DFT results

formula & system & theory & remark & solution energy relative to bixbyite Y$_2$O$_3$ and monoclinic HfO$_2$ [eV per Y] & change in vacuum-level discontinuity on dopant incorporation (surface near the dopants minus remote surface) [eV] \\
\hline
free-standing ($\bar{1}$11) slab of monoclinic (P21/c) HfO$_2$ with 6 cation layers & Y-doped in the first subsurface cation layer, 2 Y on Hf sites and 1 oxygen vacancy per 44 Å², unpassivated & r2SCAN+rVV10 & not checked against measurements; includes a move of the O vacancy to the surface & 0.283 & -0.84 \\